Formula, Symmetry, Case, Theory, Result, observed
Ti6RuBi2, No. 189, -, DFT (r2SCAN), atomic volume 18.7 A^3/atom, -
SrCaTi2O6, No. 26, -, r2SCAN+rVV10, atomic volume 11.5 A^3/atom, -
WH, No. 194, -, "phonons alone in PBEsol, at 300 K", electronic mean free path ℓ at T = 300 K 6.8 nm, -
Sn5SiO4(PO4)2, Cc, -, r2SCAN+rVV10, theoretical density 4.49 g/cc; crystal binding energy relative to isolated atoms 5.21 eV atom⁻¹, -
LiAl2Se3I, No. 8, -, r2SCAN+rVV10, maximum thickness-mode coupling k_t² for longitudinal bulk acoustic waves 0.6 %; highest longitudinal piezoelectric charge constant 5.4 pC/N; highest longitudinal piezoelectric stress constant 0.14 C m⁻²; maximum longitudinal piezoelectric voltage coefficient 89.8 mV m/N; dh 1.9 pC/N; maximum shear piezoelectric coefficient 13.1 pC/N, -
Na5Mg7Ag2Sb7, No. 6, temperature: 300, Boltzmann equation in r2SCAN, mode-averaged phonon linewidth normalized by frequency at 300 K with the r2SCAN meta-GGA 11.3 %, -
RaBeCl4, No. 88, "gap: HSE06, wavelength: 589, thickness: 500", r2SCAN+rVV10, calculated Kane energy at the minimum direct band gap 2.61 eV, -
LaMgIr, P-62m, -, DFT (r2SCAN), atomic volume 22.5 A^3/atom, -
IrGa3, No. 194, -, DFT (r2SCAN), magnetic moment per atom 0.00 μB/atom, -
UO2(SO4), P42/m, -, DFT (r2SCAN), ε_inf 2.88; minimum optical vibrational frequency 48 cm⁻¹; highest phonon frequency at Γ with the non-analytical term correction 1193 cm⁻¹; negative-permittivity bandwidth in the 770–1250 cm⁻¹ range 97 cm⁻¹, -
Mg2MnSbN, P4/mmm, -, hybrid DFT (HSE06), calculated minimum direct energy gap 1.14 eV, -
ScSF, No. 12, -, "r2SCAN, of the electrons alone", birefringence δ 0.374; refractive index 2.204, -
Mo2P3, No. 187, -, "PBEsol, quasi-harmonic to first order", average linear thermal expansion coefficient at 300 K (PBEsol) 4.5 10⁻⁶/K; average linear thermal expansion coefficient from 300 to 1000 K calculated with PBEsol 5.1 10⁻⁶/K; GGA-PBEsol mean Grüneisen coefficient at 300 K 1.00; (∂P/∂T)_V at 300 K from PBEsol 2.27 MPa/K, -
FrBiF6, No. 148, -, DFT (PBEsol), magnetic moment per atom 0.00 μB/atom, -
RaPb2Cl6, Immm, -, r2SCAN+rVV10, static dielectric constant κ 25.5, -
CaGeSi, No. 109, -, DFT (PBEsol), magnetic moment per atom 0.00 μB/atom, -
Li9Al4Sn5, No. 164, -, "r2SCAN, from the optical spectrum", Drude plasma energy ħω_p 3.49 eV, -
TlCoTe2, No. 164, -, DFT (r2SCAN), ħω_p (r²SCAN) 2.65 eV; electrical resistivity of a square nanowire 8 nm wide at 300 K (r2SCAN) 81.2 uOhm cm; r2SCAN electron-phonon resistivity at 77 K in the Ziman approximation 10.59 uOhm cm; phonon-limited (1/ρ)(dρ/dT) at T = 300 K from r2SCAN 0.35 % per K; Drude relaxation time at 300 K 13.8 fs; resistivity ratio of the least conductive to the most conductive direction at the r2SCAN level 1.29, -
NaCl-type InSb, -, -, r2SCAN+rVV10, width of the spectral range with hyperbolic behavior 0.00 eV; chroma 2; lightness index L* 91; colour coordinate a* -2; CIELAB b* 2; minimum plasma frequency over polarization directions 7.80 eV, -
PbTiO3, No. 160, "gap: HSE06, wavelength: 589, thickness: 500", "an independent-particle absorption spectrum (r2SCAN+rVV10, shifted to HSE06's gap)", calculated absorption onset offset E_onset − Eg 0.34 eV; polarization-dependent absorption edge shift 0.20 eV; optical absorption coefficient α at 589 nm 0.00 per μm; photovoltaic efficiency limit for an absorber thickness of 500 nm 0.8 %; optical constant n at 589 nm 2.61; birefringence (λ = 589 nm) 0.121, "PbTiO3 (tetragonal, P4mm): refractive index = 2.75 (at 589 nm)"
Pb5Bi2O4F8, No. 139, -, "a learned potential, harmonic, on a structure that the potential relaxed and DFT didn't", "lowest Γ-point optical phonon frequency from a machine-learned potential (negative if imaginary) 25 cm⁻¹; ML-potential frequency of the top Gamma-point phonon excluding the LO shift 492 cm⁻¹; phonon ω_min over cell-doubling q (ML potential, < 0 if imaginary) 14 cm⁻¹; most negative phonon frequency (MLIP, 0 if no imaginary modes) 0 cm⁻¹; maximum phonon frequency (machine-learning potential) 500 cm⁻¹; MLIP-predicted mean phonon wavenumber 187 cm⁻¹", -
Fe4GaB4, No. 71, -, "PBEsol, Reuss's bound at 300 K", PBEsol-calculated K_Reuss at 300 K 235.4 GPa, -
VSbO4, No. 15, -, DFT (r2SCAN), average electron effective mass 1.54 mₑ, -
Cs2HgF4, No. 139, -, "HSE06, on the structure from r2SCAN, of the electrons alone, at long wavelengths", HSE06 refractive index 1.555; birefringence Δn calculated with HSE06 0.007, -